r²SCAN gives the symmetric [1-10] tilt grain boundary on the (221) plane in rutile TiO2 (remark: not checked against measurements) a work of cleaving the perfect crystal on the boundary's planes of 3.07 J/m².